Compound, Case, Functional, Remark, Result
bare Co(0001), "Cl atom (bonded to 3 Co of the surface) of the adsorbed product of the step SiCl4 → SiCl3* + Cl*, coverage 1.19 per nm²", RPBE ΔSCF on r2SCAN+rVV10 geometries, "its lab check passed, but had no case like this; the product may have lower forms", "Cl 2p3/2 core-level binding energy (CLBE, Fermi-level reference, aligned to one measured peak) 198.65 eV"
pristine (001) facet of m-HfO₂, "Cl atom (in AlCl2; bonded to Al, and to Hf of the surface) of reacted AlCl3 (split into AlCl2 (on Hf and O) and Cl (on Hf)), coverage 0.95 per nm²", r2SCAN ΔSCF on r2SCAN+rVV10 geometries, "its lab check passed, but had no case like this; the surface is metastable, as it has a lower form; other products may be lower", "Cl 2p3/2 core ionization energy (relative to the vacuum level of the surface with no adsorbate, calibrated using one experimental peak) 204.41 eV"